lanthanum sesquisulfide (P21/m, #11) by r2SCAN+SOC => valence-band spin splitting 0.00 meV, valence-band spin-splitting constant 0.00 eV Å, energy separation of the spin-split conduction bands 0.00 meV, linear spin-splitting coefficient of the conduction band 0.00 eV Å
C14H22O2 (P21) by r2SCAN+SOC => valence-band spin splitting 1 meV, energy separation of the spin-split conduction bands 0.00 meV
ZnNa2S2 (Ibam, #72) by r2SCAN+SOC => valence-band spin splitting 0.00 meV, valence-band spin-splitting constant 0.00 eV Å, energy separation of the spin-split conduction bands 0.00 meV, linear spin-splitting coefficient of the conduction band 0.00 eV Å
CdCON2H4Cl2 (P-1, #2) by r2SCAN+SOC => valence-band spin splitting 0.00 meV, valence-band spin-splitting constant 0.00 eV Å, energy separation of the spin-split conduction bands 0.00 meV, linear spin-splitting coefficient of the conduction band 0.00 eV Å
ordered K0.25Na0.75Cl (Cmmm, #65) by r2SCAN+SOC => valence-band spin splitting 0.00 meV, valence-band spin-splitting constant 0.00 eV Å, energy separation of the spin-split conduction bands 0.00 meV, linear spin-splitting coefficient of the conduction band 0.00 eV Å
elpasolite Cs2NaLaF6 (Fm-3m) by r2SCAN+SOC => valence-band spin splitting 0.00 meV, valence-band spin-splitting constant 0.00 eV Å, energy separation of the spin-split conduction bands 0.00 meV, linear spin-splitting coefficient of the conduction band 0.00 eV Å
Al5Ga4Cs3 (I-4m2, #119) by r2SCAN+SOC => valence-band spin splitting 9 meV, energy separation of the spin-split conduction bands 0.00 meV
MgSiSe3 (P21/c) by r2SCAN+SOC => valence-band spin splitting 0.00 meV, valence-band spin-splitting constant 0.00 eV Å, energy separation of the spin-split conduction bands 0.00 meV, linear spin-splitting coefficient of the conduction band 0.00 eV Å
C16H17N3O3 (P-1, #2) by r2SCAN+SOC => valence-band spin splitting 0.00 meV, valence-band spin-splitting constant 0.00 eV Å, energy separation of the spin-split conduction bands 0.00 meV, linear spin-splitting coefficient of the conduction band 0.00 eV Å
Sr2KIO6 (P21/c, #14) by r2SCAN+SOC => valence-band spin splitting 0.00 meV, valence-band spin-splitting constant 0.00 eV Å, energy separation of the spin-split conduction bands 0.00 meV, linear spin-splitting coefficient of the conduction band 0.00 eV Å
zinc metatitanate (Cmc21, #36) by r2SCAN+SOC => valence-band spin splitting 0.00 meV, energy separation of the spin-split conduction bands 0.00 meV
RbBiSeS (R3m) by r2SCAN+SOC => valence-band spin splitting 73 meV, energy separation of the spin-split conduction bands 0.00 meV, linear spin-splitting coefficient of the conduction band 0.11 eV Å